Calculated properties

When the breaking of the Si–O bond of Si(CH3)2–O by H3PO4 in aqueous solution, in the Si(CH3)2O(SiH2O)2 ring representing a low-k organosilicate (3 additional explicit water molecules, 1 M etchant, direct pathway without adduct formation) is calculated with ωB97M-V/C-PCM//B3LYP-D4 (remark: this method missed its lab check; the change with temperature is unreliable), the base-10 logarithm of the per-bond Eyring rate in s⁻¹ at 80 °C and an etchant concentration of 1 mol L⁻¹ is -5.1 and the base-10 logarithm of the per-bond Eyring rate in s⁻¹ at 160 °C and an etchant concentration of 1 mol L⁻¹ is -3.7.

We ran HSE06-D3(BJ)//r2SCAN+rVV10 on the reaction Zr* + 4 F* + 4 CH3SH(g) → Zr vacancy + Zr(SCH3)4(g) + 4 HF(g) at a top Zr atom (originally bonded to 6 F; already out on the surface, 6.4 Å from its lattice site) on F-covered monoclinic ZrO2(-111), 18.0 F atoms/nm² (rebuilt surface, 1.33 nm² simulation cell) (remark: r2SCAN+rVV10 missed its lab check on which materials etch; the surface has many rebuilt forms, and lower ones may exist; the surface is metastable, as it has a lower form) and found that its ΔE_overall per atom removed is 5.69 eV.

We ran binary-encounter-Bethe (BEB) theory on G0W0 levels//ωB97X-D3(BJ) on gaseous SiCl3(StBu) (name: (tert-butanethiolato)trichlorosilane) (remark: this method missed its lab check) and found that its σ_max (total electron-impact ionization) is 28.1 Å².

When InGaZnO4:Te (R3m, 11.1% substitution on the In site, [Te] = 1.4×10²¹ cm⁻³) (Ga and Zn on separate crystal planes, periodically arranged neutral dopants, cell fixed to the undoped r2SCAN one, site point group m, spin-orbit interaction omitted) is calculated with DFT-r2SCAN (remark: the same calculation in HSE06 missed its lab check; another form is close in energy, and other methods may prefer it), the ΔEBM (pristine host, rigid-band model, equal electron density) is 1.350 eV, the rigid-band electron optical effective mass of the undoped host at equal carrier density is 0.467 mₑ and the ħω_p (unscreened, undoped host in the RBA, equal electron density) is 2.01 eV.

When the band of the bend of NH bonded to three Al (the higher in wavenumber of 2 such; one mode per cell) at the reacting site before the step N-H* + MoO2Cl2 → N-MoO2Cl* + HCl on AlN(10-10), with one NH2 on each top Al and one H on each top N (0.9 nm² cell) is calculated with r2SCAN+rVV10 (remark: not checked against measurements), the absolute IR intensity A per cell (E-field perpendicular to the surface) is 0.1 km/mol.

We ran RPBE ΔSCF on r2SCAN+rVV10 geometries on an O atom (bonded to C; O-C 1.19 Å; one of 2 alike) of intact adsorbed dicobalt hexacarbonyl tert-butylacetylene on pristine NiSi(010) in the Pnma setting with b as the smallest lattice parameter (adsorbate coverage of 0.44 per nm²) (remark: its lab check passed, but had no case like this; the thin slab distorts; the surface is metastable, as it has a lower form; partly dissociated, with a bond stretched by over 18%; a bond of the surface opens) and found that its O 1s BE (vs. EF, one-point calibration to experiment) is 530.77 eV.

We ran RPBE//r2SCAN+rVV10 on the reaction HF(g) → HF(surface, split or whole) on Si0.5Ge0.5(100)-(2×1) bearing one H on each dimer atom, following adsorption of 3.3 HF per square nanometre (lateral cell area of 1.23 nm²) (remark: r2SCAN+rVV10 missed its lab check on metals; a rebuilt layer, which a real surface needn't reach; one random arrangement of the alloy) and found that its mean differential reaction energy over the coverage step from 2.4 per nm² to this coverage is -0.45 eV.

When a Sn atom occupying a Hf lattice site paired with a Sn atom occupying a Hf lattice site in monoclinic hafnium oxide (global-minimum configuration found for each charge state) is calculated with DFT-HSE06 (remark: not checked against measurements), the donor level (0/+) above Ev is 0.22 eV, the dε(+1/0)/dP, referenced to the VBM is -6 meV/GPa and the pressure coefficient of the energy separation from the (+1/0) level up to the CBM is 6 meV/GPa.

When vacant O site near the boundary between non-crystalline La2O3 and non-crystalline HfO2 (0.5 Å into the amorphous La2O3 from interface 1, total charge +2, reaction: among the atoms of H in the O vacancy + H on a nearby anion, a step that breaks La-O, La-O, La-O, La-O, La-H, Hf-O, Hf-H and O-H and forms La-H, La-O, La-O, La-O, La-H, La-H, O-H, Hf-O and Hf-H) is calculated with HISS (remark: one path at one site in one model; a more direct path may be much lower; may include a change elsewhere in the stack; the reactants have a lower arrangement; not checked against measurements), the activation energy of the forward reaction is 1.13 eV.

When dissociation of adsorbed SiH3I into SiH3* and I* on Si-terminated Mo5Si3(110) is calculated with RPBE//rev-vdW-DF2 (remark: not checked against measurements), the reaction energy with each species adsorbed separately is -1.08 eV.

We ran r2SCAN+rVV10 on a single Bi adatom on Al(110) and found that its d(ad–Al), shortest, most stable site is 2.93 Å, its zad − z_top(clean) at the lowest-energy site is 1.63 Å, its Bader charge at the most stable site is -0.82 e and its abs(μ_spin) on the adatom (Hirshfeld, lowest site) is 0.00 Bohr magnetons.

We ran r2SCAN+rVV10 on the reaction HCl(g) → Cl* + H* (dissociative adsorption) at two atoms of one trimer (bare As and bare As) on bare (111)B face of GaAs reconstructed with 2×2 periodicity (1.66 nm² slab cell) (remark: this method missed its lab check on barriers; a lower path may exist) and found that its activation energy from the adsorbed state is 1.39 eV, its saddle-point energy relative to the separated reactants is 1.06 eV and its reverse activation energy is 0.04 eV.

When the reaction Al(CH3)3* → Al(CH3)2* + CH3* on Al-terminated θ-CuAl2(001) precovered with 3.8 (Cp) per nm² (simulation cell of 1.83 nm² in the surface plane) is calculated with rev-vdW-DF2 (remark: this method puts whole depositions too far uphill; the surface itself rearranges; an adsorbed state may be short-lived; the search may have missed a lower arrangement of the layer), the reaction energy with each species adsorbed separately is 1.03 eV.

We ran HSE06 on r2SCAN geometries on an O atom (bonded to 3 In; 2.31 Å from the defect) at interstitial H (charge -1; as a hydroxyl; nearest metals Ga at 2.6 Å, In at 2.7 Å, In at 2.8 Å, In at 3.0 Å and In at 3.4 Å) in amorphous mixed oxide of indium, gallium and zinc in the atomic proportions 3:2:1 (remark: such values missed their lab check; a learned potential made the glass; it may ionize in a larger cell; metals trap two of the electrons, and in HSE06 such forms are almost never as stable as charge +1) and found that its NQCC C_Q for ¹⁷O is 4.76 MHz.

We ran r2SCAN on r2SCAN+rVV10 geometries on a C atom (bonded to H and 2 C, and to Ge of the surface) of intact adsorbed Pt(MeCp)Me3 on bare Ge(100), with buckled dimers (p(2×2)) (coverage 0.78 per nm²) (remark: partly dissociated, with a bond stretched by over 18%; at best metastable, as a reacted form is lower) and found that its ground-state q_Bader(C) is -0.30 e, its final-state partial charge on C from Bader analysis, including the charge of the core hole is -1.21 e and its adsorbate's uptake of Bader electrons in response to core ionisation (overstates the charge transfer) is 0.44.

We ran optB88-vdW//rev-vdW-DF2 on Al(CH3)3Cl(ads) → Al(CH3)3(ads) + Cl(ads) on the Rh(100) surface (remark: this method puts whole depositions too far uphill) and found that its reaction energy with each species adsorbed separately is -1.20 eV.

When the etch step (*O)2SiF2 + HF(g) → (*O)SiF3 + *OH (HF breaking the Si-O back bond) on a-SiO2, surface OH number density = 4.1 per nm² (initial bond lengths at one Si site: Si–F 1.58 and 1.58 Å, Si–O 1.59 and 1.61 Å, cell area 1.45 nm²) is calculated with RPBE//r2SCAN+rVV10 (remark: r2SCAN+rVV10 missed its lab check on barriers; one patch of a glass that a learned potential made; one site of one small amorphous model; the surface is metastable, as it has a lower form), the activation energy from the adsorbed state is 1.17 eV.

When N absorbed interstitially just beneath the NiAl(110) surface with Al/Ni termination (adsorbate density 10.0 N nm⁻² (7/cell), lowest-energy position of the weakest-bound atom for depths from 2.15 to 4.3 Å, remaining adsorbates on the surface) is calculated with r2SCAN+rVV10 on rescaled rev-vdW-DF2 geometries (remark: the same calculation in rev-vdW-DF2 missed its lab check on pure metals; the layer reconstructs the surface, and other reconstructions may be lower; reference state: metastable, as a structure with a displaced host atom lies over 1 eV lower), the E − E(N on surface) is 1.13 eV.

We ran DFT-HSE06 on substitutional N on the O site in amorphous Ga-Zn-O (Ga:Zn = 1:2) (n-type limit (EF at the CBM), references ½N2 and ½O2) (remark: a learned potential made the glass; not checked against measurements, and a related check on crystals missed; a single hole may be bound too weakly) and found that its formation energy standard deviation among defect sites, charge 0 is 0.21 eV.

When the reaction MoF5* → MoF4* + F* on Si-terminated Mo3Si(110) precovered with 17.7 Mo per nm² (1.35 nm² cell) is calculated with r2SCAN+rVV10//rev-vdW-DF2 (remark: the same calculation in rev-vdW-DF2 missed its lab check on clean surfaces' barriers; may include the slab's own magnetism; an adsorbed state may be short-lived; it may split as it lands; further bonds break past the saddle), the activation energy from the adsorbed reactant is 0.18 eV.

When a Zn atom (neighbours O at 1.94, 1.96, 2.00 and 2.03 Å; nearest metal Zn at 2.74 Å) in indium zinc oxide (amorphous, 2 In per 1 Zn) (defect-free, melt-quenched sample 8) is calculated with r2SCAN ΔSCF (remark: not checked against measurements; a learned potential made the glass), the Zn 2p XPS binding energy shift vs. the mean over Zn atoms in the defect-free film is -0.47 eV.

We ran harmonic transition-state theory on RPBE//rev-vdW-DF2 on the reaction CH* → C* + H* on Si-terminated HfSi(210) (axes b < c < a) (remark: the surface itself rearranges) and found that its log10 of the site-normalized backward rate constant in s⁻¹ at unit coverages, 300 °C is 6.6.

We ran r2SCAN+rVV10 on the band of the bend of OH bonded to Ga and In (mixed with the bend of OH bonded to two Zn; the 4th highest in wavenumber of 4 such; 2 modes per cell) at the reacting site before the step O-SiH2(NEt2)* + H2O → O-SiH2(OH)* + HNEt2 (earlier: SiH2(NEt2)2 binds at O-H and loses NEt2 as HNEt2) on amorphous InGaZnO4 with 6.9 OH per nm² (1.2 nm² cell) (remark: such values missed their lab check in r2SCAN+rVV10; one small patch, and a learned potential made the glass) and found that its ν̃_harm of the band's lowest-wavenumber component is 742 cm⁻¹, its harmonic frequency ω of the band's highest-frequency mode is 771 cm⁻¹, its harmonic wavenumber ν̃ probed by a surface-normal electric field is 753 cm⁻¹ and its harmonic vibrational frequency (E ∥ surface) is 762 cm⁻¹.

We ran a mean-field microkinetic model on RPBE//rev-vdW-DF2 (worse than guessing on published processes) on thermal atomic layer deposition of Ni2Al3 on the Al-terminated Ni2Al3(10-11) surface from Ni(CH2CHCH2)Cp, followed by Al(CH3)2Cl and then H2 (doses: 10 Pa for 2 s then 100 Pa for 10 s then 100 Pa for 10 s, with 5 s purges) (remark: this model missed its lab check; growth from the precursor alone may be false; the model has no sink for the precursor's carbon, so any that stays limits growth; the cycles deposit an excess of the co-reactant's metal, with solid C favoured; the co-reactant alone keeps depositing its own metal; not yet steady) and found that its net Al GPC at 400 °C is 130 atoms/nm² and its net Ni GPC at 400 °C is 0.016 atoms/nm².

When the wet-chemical oxidation of the Si-H bond in a SiH2(GeH3)-H cluster representing SiGe by aqueous ClO⁻ (explicit solvation by 3 extra waters, 1 molar etchant, oxidation in more than one elementary step) is calculated with ωB97M-V/SMD//B3LYP-D4 (remark: this method missed its lab check; the change with temperature is unreliable; only the oxidant's O transfer was searched, and its Cl transfer may be much faster), the free energy of activation ΔG_act (80 °C, max. rise from reactants or any prior minimum) is 101.7 kJ/mol and the base-10 logarithm of the per-bond Eyring rate in s⁻¹ at 80 °C and an etchant concentration of 1 mol L⁻¹ is -2.2.

When the reaction SiH2Cl2* → SiH2Cl* + Cl* on Si-terminated TaSi2(10-12) precovered with 7.9 Br per nm² (1.53 nm² cell) is calculated with optB88-vdW//rev-vdW-DF2 (remark: the same calculation in rev-vdW-DF2 missed its lab check on clean surfaces' barriers; the surface itself rearranges; the layer rearranges into a lower form than its reference; the layer rearranges into a higher form than its reference, and a lower one may exist; an adsorbed state may be short-lived; the layer has a lower arrangement that the search missed; may include a further rebuilding of the surface; only an estimate, as no saddle converged), the reverse activation barrier from the separately adsorbed products is 1.80 eV.

We ran DFT-r2SCAN on an O atom (bonded to 2 Ga and 1 Zn; 2.88 Å from the defect) at an O vacancy with one H 2.2 Å away (charge -1; as H on metal; the missing O was bonded to 4 In; the metals nearest to the vacant site are In at 1.8 Å, In at 2.0 Å, In at 2.4 Å, In at 2.6 Å and In at 3.7 Å) in amorphous mixed oxide of indium, gallium and zinc in the atomic proportions 3:1:1 (remark: such values missed their lab check; a learned potential made the glass; it may ionize in a larger cell; metals trap two of the electrons, and in HSE06 such forms are almost never as stable as charge +1) and found that its NQCC C_Q for ¹⁷O is 4.20 MHz and its quadrupole asymmetry parameter η is 0.53.

When H_i in the interfacial region of HfO2 on Si(001) (0.6 Å into the a-HfO2 layer from interface 2 with the lower (001) face of Si, bonds to 1 O when charged +1, to 1 Si when charged -1) is calculated with DFT-HSE06 (remark: one site in one model; one charge is only metastable; this method missed its lab check), the (+1/0) charge transition level above the Si VBM is 1.69 eV, the E_CBM(Si) − ε(+1/0) is -0.57 eV, the defect level (+1/0) above EV of a-HfO2 is 4.54 eV, the thermodynamic transition level (+1/0), energy below the conduction band minimum of amorphous HfO2 is 1.01 eV, the (0/-1) charge transition level above the Si VBM is -0.08 eV and the E_CBM(Si) − ε(0/-1) is 1.21 eV.

We ran r2SCAN with HSE06 band edges on Br on O's site in WO3 [P21/c] (on the 4e site with 2 W neighbours at a mean 1.97 Å) (remark: a charge may not be stable; the host's gap is unsure; this method missed its lab check) and found that its transition level (+/3+) above Ev is 1.36 eV and its transition level (+/3+) below Ec is 1.74 eV.

When AlClI3 adsorbed on Al-terminated D023-ZrAl3(110) is calculated with r2SCAN+rVV10//rev-vdW-DF2 (remark: the same calculation in rev-vdW-DF2 missed its lab check; some starts fell apart, so it may be short-lived), the energy of formation from Al(s), HCl(g), HI(g) and H2(g) is -6.25 eV.

When a regular O atom near the interface of SiO2 on Si0.5Ge0.5(001) strained to Si (0.5 Å into the amorphous SiO2 from interface 1, total charge +1, reaction: H in a bond of the channel → H on the interface's O) is calculated with DFT-HSE06 (remark: one path at one site in one model; the reactants have a lower arrangement; not checked against measurements), the activation energy of the forward reaction is 1.45 eV and the ΔE = E_final − E_initial is 0.10 eV.

We ran DFT-r2SCAN on interfacial Zn at coincident Cu(111)/3C-SiC(-1-1-1) (C-terminated) (substitution at the most open Cu site, coverage one solute per 0.72 nm², 13 and 9 surface cells matched, relative rotation 13.9°, SiC strained -1.4% and -1.4%) (remark: not checked against measurements; an idealized interface, with no sites tried inside the SiC) and found that its solute segregation energy, referenced to a substitutional site in bulk Cu (negative values favour segregation) is -0.02 eV.